1. the gas-phase silylation GeCl4 + Si2H6 → GeCl3SiH3 + SiH3Cl: transition-state theory with Eckart tunneling on r²SCAN-D4//ωB97X-D3(BJ) (remark: not checked against measurements) log10(k_∞/cm³ molecule⁻¹ s⁻¹) at 100 °C -43.5, log10(k_∞/cm³ molecule⁻¹ s⁻¹) at 200 °C -37.2, log10(k_∞/cm³ molecule⁻¹ s⁻¹) at 300 °C -33.1, log10(k_∞/cm³ molecule⁻¹ s⁻¹) at 400 °C -30.2
2. the gas-phase reaction SiCl3(CH2CH2CH3) + SiH(OSiH3)3 → Si(OSiH3)3(SiCl2(CH2CH2CH3)) + HCl, second reactant: a molecular model of a hydride; surface modeled: silica: transition-state theory with Eckart tunneling on PW6B95-D3(BJ)//ωB97X-D3(BJ) (remark: not checked against measurements) log10(k_∞/cm³ molecule⁻¹ s⁻¹) at 100 °C -47.5, log10(k_∞/cm³ molecule⁻¹ s⁻¹) at 200 °C -40.9, log10(k_∞/cm³ molecule⁻¹ s⁻¹) at 300 °C -36.5, log10(k_∞/cm³ molecule⁻¹ s⁻¹) at 400 °C -33.3
3. gas-phase protolysis RuCp2 + CH3OH → Ru(CH3O)Cp + CpH: transition-state theory with Eckart tunneling on ωB97M-V//ωB97X-D3(BJ) (remark: this method missed its lab check on rates) log10(k_∞/cm³ molecule⁻¹ s⁻¹) at 100 °C -42.7, log10(k_∞/cm³ molecule⁻¹ s⁻¹) at 200 °C -36.4, log10(k_∞/cm³ molecule⁻¹ s⁻¹) at 300 °C -32.3, log10(k_∞/cm³ molecule⁻¹ s⁻¹) at 400 °C -29.4
4. SiH₂Cl₂ + SiH₂ → SiH₂ClSiH₂Cl (insertion, gas phase): transition-state theory with Eckart tunneling on r²SCAN-D4//ωB97X-D3(BJ) (remark: the same calculation in ωB97M-V missed its lab check on rates; overstated, as the saddle lies below the reactants; may be far slower at low pressure) log10(k_∞/cm³ molecule⁻¹ s⁻¹) at 100 °C -9.3, log10(k_∞/cm³ molecule⁻¹ s⁻¹) at 200 °C -9.3, log10(k_∞/cm³ molecule⁻¹ s⁻¹) at 300 °C -9.4, log10(k_∞/cm³ molecule⁻¹ s⁻¹) at 400 °C -9.7
5. the gas-phase protolysis Ru(EtCp)2 + CH3OH → Ru(CH3O)(EtCp) + EtCpH, EtCpH: 1-ethylcyclopentadiene: transition-state theory with Eckart tunneling on PW6B95-D3(BJ)//ωB97X-D3(BJ) (remark: the same calculation in ωB97M-V missed its lab check on rates) log10(k_∞/cm³ molecule⁻¹ s⁻¹) at 100 °C -43.0, log10(k_∞/cm³ molecule⁻¹ s⁻¹) at 200 °C -36.3, log10(k_∞/cm³ molecule⁻¹ s⁻¹) at 300 °C -32.4, log10(k_∞/cm³ molecule⁻¹ s⁻¹) at 400 °C -29.7
6. the gas-phase reaction MoO2Br2 + C6H5OH → MoO(OC6H5)(OH)Br2, second reactant: a molecular model of a phenolic hydroxyl; surface modeled: an oxidised carbon mask, or a resist: transition-state theory with Eckart tunneling on PW6B95-D3(BJ)//ωB97X-D3(BJ) (remark: not checked against measurements) log10(k_∞/cm³ molecule⁻¹ s⁻¹) at 100 °C -25.1, log10(k_∞/cm³ molecule⁻¹ s⁻¹) at 200 °C -23.2, log10(k_∞/cm³ molecule⁻¹ s⁻¹) at 300 °C -21.9, log10(k_∞/cm³ molecule⁻¹ s⁻¹) at 400 °C -21.0
7. bimolecular gas-phase exchange Si(OCH₃)₄ + Si₂H₆ → SiH(OCH₃)₃ + CH₃OSiH₂SiH₃: transition-state theory with Eckart tunneling on PW6B95-D3(BJ)//ωB97X-D3(BJ) (remark: not checked against measurements) log10(k_∞/cm³ molecule⁻¹ s⁻¹) at 100 °C -29.8, log10(k_∞/cm³ molecule⁻¹ s⁻¹) at 200 °C -26.7, log10(k_∞/cm³ molecule⁻¹ s⁻¹) at 300 °C -24.7, log10(k_∞/cm³ molecule⁻¹ s⁻¹) at 400 °C -23.2
8. Zn(CH₃)₂ + SiF₂ → Zn(SiF₂CH₃)(CH₃) (insertion, gas phase): transition-state theory with Eckart tunneling on r²SCAN-D4//ωB97X-D3(BJ) (remark: the same calculation in ωB97M-V missed its lab check on rates; may be far slower at low pressure) log10(k_∞/cm³ molecule⁻¹ s⁻¹) at 100 °C -11.3, log10(k_∞/cm³ molecule⁻¹ s⁻¹) at 200 °C -11.8, log10(k_∞/cm³ molecule⁻¹ s⁻¹) at 300 °C -12.2, log10(k_∞/cm³ molecule⁻¹ s⁻¹) at 400 °C -12.4
9. the gas-phase protolysis TiBr4 + HN(CH3)2 → Ti(N(CH3)2)Br3 + HBr: transition-state theory with Eckart tunneling on ωB97M-V//ωB97X-D3(BJ) (remark: this method missed its lab check on rates) log10(k_∞/cm³ molecule⁻¹ s⁻¹) at 100 °C -19.8, log10(k_∞/cm³ molecule⁻¹ s⁻¹) at 200 °C -18.6, log10(k_∞/cm³ molecule⁻¹ s⁻¹) at 300 °C -17.7, log10(k_∞/cm³ molecule⁻¹ s⁻¹) at 400 °C -17.1
10. gas-phase oxidative addition Rh(C2H4)(acac) + NH3 → RhH(C2H4)(acac)(NH2), acac: acetylacetonate: transition-state theory with Eckart tunneling on ωB97M-V//ωB97X-D3(BJ) (remark: this method missed its lab check on rates; may be far slower at low pressure; the pair may be trapped as a complex) log10(k_∞/cm³ molecule⁻¹ s⁻¹) at 100 °C -15.7, log10(k_∞/cm³ molecule⁻¹ s⁻¹) at 200 °C -15.3, log10(k_∞/cm³ molecule⁻¹ s⁻¹) at 300 °C -14.9, log10(k_∞/cm³ molecule⁻¹ s⁻¹) at 400 °C -14.7
11. gas-phase protolysis CoCp2 + HI → CoCpI + CpH: transition-state theory with Eckart tunneling on PW6B95-D3(BJ)//ωB97X-D3(BJ) (remark: the same calculation in ωB97M-V missed its lab check on rates; needs a change of spin, so may be far slower) log10 of the high-pressure-limit rate constant (cm³ molecule⁻¹ s⁻¹) at 100 °C on the quartet surface -21.4, log10 of the high-pressure-limit rate constant (cm³ molecule⁻¹ s⁻¹) at 200 °C on the quartet surface -19.5, log10 of the high-pressure-limit rate constant (cm³ molecule⁻¹ s⁻¹) at 300 °C on the quartet surface -18.2, log10 of the high-pressure-limit rate constant (cm³ molecule⁻¹ s⁻¹) at 400 °C on the quartet surface -17.3
12. gas-phase reaction SiCl3(CH2CH2CH3) + cyclo[OSiH2OSiH2] → SiCl2(CH2CH2CH3)(OSiH2OSiH2Cl), second reactant: a molecular model of a siloxane ring of two Si; surface modeled: silica: transition-state theory with Eckart tunneling on r²SCAN-D4//ωB97X-D3(BJ) (remark: not checked against measurements) log10(k_∞/cm³ molecule⁻¹ s⁻¹) at 100 °C -20.6, log10(k_∞/cm³ molecule⁻¹ s⁻¹) at 200 °C -19.5, log10(k_∞/cm³ molecule⁻¹ s⁻¹) at 300 °C -18.8, log10(k_∞/cm³ molecule⁻¹ s⁻¹) at 400 °C -18.3